First-principles data

the surface step Ir(acac)3* → Ir(acac)2* + acac* on a slab of Ir(211) carrying 5.5 preadsorbed NH per nm² (1.82 nm² cell, acac: acetylacetonate) was studied in r2SCAN+rVV10//rev-vdW-DF2 (remark: the same calculation in rev-vdW-DF2 missed its lab check on clean surfaces' barriers; the layer rearranges into a higher form than its reference, and a lower one may exist; the search may have missed a lower arrangement of the layer; DFT didn't follow the whole path; the clean surface's value is doubtful; it binds differently on the clean surface), where its ΔΔE_TS (covered − clean, each vs. gas phase) equals 2.89 eV.

Within HSE06 on r2SCAN geometries, an O atom (bonded to 3 In and 1 Ga at 1.87 to 2.45 Å) in amorphous indium-gallium oxide (1:1 In:Ga) (quenched sample no. 5, free of defects) (remark: such values missed their lab check; a learned potential made the glass) is found to have a C_Q(¹⁷O) of 2.76 MHz.

The reaction Si-H + HCl → Si-Cl + H2 of one molecule with one Si-H bond in hydrogenated amorphous silicon (a-Si:H) containing 10% hydrogen (H12Si108 supercell) (mean from a sample of 3 typical bonds) was studied in PBE0-D3(BJ) on r2SCAN+rVV10 geometries (remark: barely checked against measurements; a learned potential made the glass; some cells of the glass have a lower form; probably about 0.2 eV too low, to judge by coupled cluster on molecules), where its ΔE‡ (relative to the separated gas molecule and glass) equals 1.15 eV.

a single Mg adatom on bare C54-TiSi2(001) (unreacted with the surface) was studied in r2SCAN+rVV10 (remark: this method missed its lab check; rests on an intact structure that is metastable against reacting with the surface; the thin slab distorts; the surface is metastable, as it has a lower form), where its adatom adsorption energy vs. free atom, sign chosen so that positive means bound equals 1.24 eV.

a slab of hexagonal wurtzite Ga0.67Sc0.33N(0001) in contact on both sides with the B-terminated surface of short-circuited ZrB2(0001) electrodes (abrupt-interface single-domain slab with 8 cation planes, minority cations forming ordered zigzag chains, film lattice imposed in plane on AlB2-type ZrB2) was studied in PBEsol on r2SCAN+rVV10 geometries (remark: the same calculation in HSE06 missed its lab check), where its electron injection barrier at the electrode from which the polarization points away equals 1.07 eV, its electron injection barrier at the electrode to which the polarization points equals 1.96 eV, its hole injection barrier at the electrode from which the polarization points away equals 1.99 eV and its hole barrier height for polarization directed toward the interface equals 1.10 eV.

Within RPA+rSE@PBEsol//r2SCAN+rVV10, MoOCl4 on clean monoclinic HfO2(-111) (intact molecule, surface coverage 0.76 nm^-2) (remark: not checked against measurements) is found to have an adsorption energy E_ads (negative = exothermic) of -3.13 eV.

A C atom (in C8H25HfN4; bonded to 3 H and N; C-N 1.45 Å; one of 4 alike) of reacted Hf(NMe2)4 (turned into C8H26HfN4O (with H2O from the slab, on Ge and O)) on germanium (100) surface (2×1) whose dimers each carry one hydrogen atom and one OH group, with all the groups on the same side of the row (adsorption density 0.78 nm⁻²) was studied in r2SCAN ΔSCF on r2SCAN+rVV10 geometries (remark: its lab check passed, but had no case like this; other products may be lower), where its C 1s binding energy (referenced to the vacuum level of the adsorbate-free surface, calibrated to one measured line) equals 289.76 eV.

Within harmonic transition-state theory on optB88-vdW//rev-vdW-DF2, the dissociation of adsorbed CH3NH2 into adsorbed CH3 and NH2 on the Al-terminated Ni2Al3(10-11) surface (remark: the same calculation in rev-vdW-DF2 missed its lab check on barriers) is found to have a log10 of the forward rate constant in s⁻¹ at 200 °C of -1.5, a log10 of the forward rate constant in s⁻¹ at 300 °C of 1.3, a log10 of the forward rate constant in s⁻¹ at 400 °C of 3.2, a 300 °C reverse rate constant per site at unit coverages, log10(k/s⁻¹) of -14.3 and a log10 of the reaction probability per incident gas molecule at 300 °C of -4.3.

Ca-doped polar orthorhombic Hf0.75Zr0.25O2 (Pca2₁) with Ca on 6.25% of cation sites and charge-compensating vacancies on 3.12% of O sites (zero external stress, one special quasi-random Hf23Zr7Ca2O62 cell, domain-wall-free switching with interchange of the spacer and polar layers) was studied in DFT-PBEsol (remark: not checked against measurements), where its barrier height for polarization switching equals 60.9 meV per formula unit, its ΔE between final and initial polarization states, E_final − E_initial, with dopants kept on their original sites equals 45.5 meV per formula unit and its ½ΔP on switching, c-axis component equals 46.9 μC cm⁻².

Within DD-PBE0 on HSE06 geometries, F at an interstitial site complexed with a Ti dopant on a Si site (F_i–Ti_Si) in 4H-SiC (4H polytype, charge 0, spin 1/2, on the quasi-cubic site of Si, about Cs symmetry, nucleus: Si with 4 C at 1.83 to 1.91 Å, 3.23 Å from the atom with the most spin, mean of 2 alike) (remark: this charge is never the stable one) is found to have an integrated spin magnetization in the atom's Voronoi volume of 0.007 electrons.

In0.5Ga0.5As (110) surface, bare before adsorption, with 1.4 × 10¹⁴ Cl atoms/cm² adsorbed (1.46 nm² surface cell) was studied in r2SCAN+rVV10 (remark: a rebuilt layer, which a real surface needn't reach; from a provisional projection; the alloy is an ordered stand-in), where its back-bond strength as mean ICOHP before modification, In–As bonds that stay intact at surface In bonding to 1 added Cl equals -4.63 eV and its mean ICOHP of remaining indium–arsenic back bonds after the modification at surface In attached to 1 added Cl equals -4.03 eV.

Within HSE06 on r2SCAN+rVV10 geometries, wurtzite GaN with 8.33% Li and 16.7% Si on the cation sublattice (0 GPa, one Ga36Si8Li4N48 quasirandom supercell, spatially uniform +P to −P switching through P6_3/mmc) is found to have a computed E_gap (at the transition state) of 2.26 eV.